A neutral Zr vacancy (VZr) in Zr$_{2}$CS MAX phase (32-atom simulation cell, with respect to the elemental phases) was studied in PBE, where its E$_{form}$ equals 4.6 eV. GaAlSc$_{4}$N$_{6}$ (Cmmm, No. 65) was studied in PBEsol (remark: doubtful: the gap is so narrow that the bands may be inverted), where its CBM effective mass equals 0.21 m_e. AlN(10$\bar{1}$0) surface (21.4 Å slab) was studied in LDA, where its ionization potential equals 5.9 eV. Experiment gives AlN (P63mc) an ionisation energy of 9.5 eV (air-exposed epitaxial film, unchanged after sputter and anneal, synchrotron ARUPS). Within MACE-MPA-0 (machine-learned potential), the (010) surface of CoCuAl2 (Cmmm) (9.8 Å film) is found to have a surface formation energy of 1.7 J/m². Within r²SCAN, SnCdSiGeO$_{7}$ (P1, No. 1) is found to have a V/N of 12 A^3/atom. Within PBE, a neutral Cs vacancy (VCs) in CsSeO$_{4}$ (I4$_{1}$/amd, No. 141) (24 atoms per supercell) is found to have a density of states within about 0.4 eV of the Fermi energy of 0.938 states/eV per atom. Neutral Zr on the Hf site (ZrHf) in ZrHfSe$_{2}$Te$_{2}$ (P2/m, No. 10) (24-atom simulation cell, with respect to the elemental phases) was studied in PBE+D3(BJ), where its E$_{form}$ equals -0.1 eV. A sheet of AlCl3 (C2/m) (1 layer) was studied in vdW-DF-cx, where its E$_{vac}$ − E$_{CBM}$ equals 2.4 eV. Within PBE, a neutral Ge vacancy (VGe) (next to 2 Ge, 2 Mo, 3 Si and 3 W) in MoWGe$_{2}$Si$_{2}$ (Amm2, No. 38) (36 atoms per supercell) is found to have a density of states within about 0.4 eV of the Fermi energy of 0.327 states/eV per atom. The (001) surface of W3Mo2 (C2/m) (14.9 Å film) was studied in PBEsol, where its mean nearest-neighbor separation equals 2.663 Å, its slab thickness between the outermost nuclei equals 13.55 Å and its shortest interatomic distance d$_{min}$ equals 2.584 Å. Within PBE, rutile-type IrO$_{2}$(1 0 0) surface (4.5 Å slab) is found to have a density of states within about 0.2 eV of the Fermi energy of 0.944 states/eV per atom. Within r²SCAN, NiPtSi$_{2}$(1 0 0) surface (Pmn2$_{1}$, No. 31) (7.0 Å slab) (remark: doubtful: it includes the strain energy of another functional's geometry) is found to have a surface formation energy of 1.7 J/m². Within r²SCAN, a film, in (10$\bar{1}$0) orientation, of Zn$_{3}$Cd$_{2}$MgO$_{6}$ (thickness ≈ 10 Å, indexed as {11-20} in the underlying hexagonal cell, Cu substituted for the outermost Cd) is found to have an E$_{vac}$ − E$_{CBM}$ of 5.2 eV. The (0001) surface of low quartz (SiO$_{2}$) (7.3 Å slab) was studied in LDA (remark: doubtful: it includes the strain energy of another functional's geometry), where its surface formation energy equals 2.5 J/m². As measured, SiO2 (quartz, P3121) has a mean surface energy of 0.78 J/m² (powder). Within PBE, CoIrYSi$_{2}$(1 0 0) surface (I$\bar{4}$m2, No. 119) (4.0 Å slab) is found to have a work function Φ of 4.2 eV. Within r²SCAN, RuTiO$_{4}$(0 1 0) surface (Cmmm, No. 65) (9.9 Å slab) is found to have a density of states within about 0.2 eV of the Fermi energy of 0.285 states/eV per atom, a near-E$_{F}$ spin polarization of -87.89 % and a largest on-site spin moment of 1.172 μ_B. The (11-20) surface of KScO2 (R-3m) (4.8 Å film) was studied in LDA, where its E$_{vac}$ − E$_{CBM}$ equals 1.7 eV. Within PET-OMat-S (machine-learned potential), substitutional Cu on the Cr site (CuCr) in CrSr$_{3}$N$_{3}$ (P6$_{3}$/m, No. 176) (1/4 substitution) is found to have a substitutional energy of 2.8 eV. W substituting for Mo (site 2 of 2) in delta-MoN (P63mc) (12.5% W) was studied in PBE, where its density of states within about 0.4 eV of the Fermi energy equals 0.407 states/eV per atom. Within PBEsol, NiCoSi$_{4}$(11$\bar{2}$0) surface (R$\bar{3}$m, No. 166) (5.7 Å slab) is found to have a surface formation energy of 1.8 J/m². Within PBE, the (100) surface of InGa4As5 (Imm2) (8.3 Å film) is found to have a mean nearest-neighbor separation of 2.491 Å, a slab thickness between the outermost nuclei of 6.830 Å and a shortest interatomic distance d$_{min}$ of 2.456 Å. Within PBEsol, a neutral Ba vacancy (VBa) (9-fold site) in Mo$_{2}$Ba$_{3}$O$_{7}$ (I4/mmm, No. 139) (24-atom simulation cell, with respect to the elemental phases) is found to have an E$_{form}$ of 2.9 eV. VZrC$_{2}$ (P4/mmm, No. 123) was studied in PBE, where its density of states within about 0.4 eV of the Fermi energy equals 0.443 states/eV per atom. Within PBEsol, the (0 0 1) surface of maslovite (BiPtTe) (10.2 Å slab) (remark: doubtful: it includes the strain energy of another functional's geometry) is found to have a surface formation energy of 0.7 J/m².